Simulation summary

At the HSE06 on r2SCAN geometries level, an O atom (neighbours Ga at 1.84 Å (which has 4 O), Ga at 1.89 Å (4 O), Ga at 2.24 Å (5 O); 3.41 Å from the defect) at an O vacancy holding one H (charge +1; as H on metal; the missing O was bonded to 3 Ga; nearest metals Ga at 1.8 Å, Ga at 2.0 Å, Ga at 2.1 Å, Ga at 3.1 Å and Ga at 3.6 Å) in indium gallium oxide (amorphous, 1 In per 5 Ga) (remark: such values missed their lab check; a learned potential made the glass) shows a ¹⁷O C_Q of 5.67 MHz and a quadrupole asymmetry parameter η of 0.85.
According to HSE06, C on Si's site next to P on Si's site in 4H-SiC (P63mc) (4H polytype, charge 0, spin 1/2, on the quasi-cubic site of Si and the quasi-cubic site of Si, about C1 symmetry, nucleus: Si with 4 C at 1.88 to 1.90 Å, 2.68 Å from the atom with the most spin) (remark: this charge is never the stable one; the isotropic part lacks core polarization) has an eigenvalue of A(²⁹Si) closest to zero of -38.6 MHz, a ²⁹Si A-tensor principal component of second-largest magnitude of -39.6 MHz and a silicon-29 hyperfine interaction along the principal axis of strongest coupling of -47.1 MHz.
At the HSE06 (partly with r2SCAN force constants) + T-matrix and Boltzmann transport level, F on Se's site in zinc-blende ZnSe (F-43m) (charge +1, F relaxed off the site, no free-carrier scattering) (remark: the same calculation in r2SCAN missed its lab check on dopants that give free carriers; the defect's scattering is probably a little low) shows a critical defect density nc for a 10% loss of lattice thermal conductivity (LTC) at 300 K of 7.1e+18 cm^-3 and a critical defect density nc for a 50% loss of lattice thermal conductivity (LTC) at 300 K of 1e+20 cm^-3.
At the PBE0-D3(BJ)//ωB97X-D3(BJ) level, the gas-phase dissociation TeMe(NEt2) → Te(NEt2) + CH3 (remark: not checked against measurements) shows a 0 K bond dissociation energy of 2.01 eV.